First-principles data

| formula | system | functional | remark | result |
|---|---|---|---|---|
| amorphous InGaZnO<sub>4</sub> quenched at 270 K/ps | O atom (bonded to 1 Ga and 3 Zn; 3.91 Å from the defect) at an O vacancy holding one H (charge +1; as H on metal; the missing O was bonded to 2 In, 1 Ga and 1 Zn; nearest metals In at 2.0 Å, Zn at 2.2 Å, In at 2.8 Å, Ga at 3.3 Å and Ga at 3.5 Å) | LAK on r2SCAN geometries | such values missed their lab check; a learned potential made the glass; includes a lasting rearrangement of the glass | electric quadrupole coupling constant C_Q of the O-17 nucleus -3.37 MHz |
| amorphous In-Zn-O with In:Zn = 1:3 | O atom (neighbours Zn at 1.93 Å (which has 4 O), Zn at 1.98 Å (4 O), Zn at 2.05 Å (5 O), In at 2.09 Å (6 O)), quenched, defect-free, sample ID 1 | r2SCAN ΔSCF | not checked against measurements; a learned potential made the glass | ΔBE(O 1s) relative to the O mean in the defect-free film 0.07 eV |